Simulation summary

Within PBEsol ΔSCF on r2SCAN geometries, a defect pair of a zinc self-interstitial and a silver-on-zinc substitution in ZnO (charge +1, atom: Ag with 5 O at 2.12 to 2.59 Å and 5 Zn at 2.40 to 2.66 Å, part of the defect) (remark: such values missed their lab check, which had only other elements) is found to have a core-level Ag 3d binding-energy shift (relative to Ag on Zn's site at charge -1) of 2.22 eV.